Computed values

When BaCaTi₂O₆ (I4̄2m) is calculated with MS2 (remark: doubtful), the harmonic average of the effective mass of holes over crystal directions is 1.238 m0.
We ran RPBE on SnAl$_2$BaO$_6$ (P4/mmm) (remark: doubtful: it includes the strain energy of another functional's geometry) and found that its E$_{form}$ is -1.92 eV atom⁻¹.
We ran rev-vdW-DF2 on an ultrathin sheet of GaInSe$_2$ and found that its m$_e$* is 0.16 m0.
When Cd3Zn3S5Se (Cm) (+1% biaxial strain in the (001) plane, other dimensions held) is calculated with PBE, the calculated direct gap E$_g$,dir is 1.327 eV.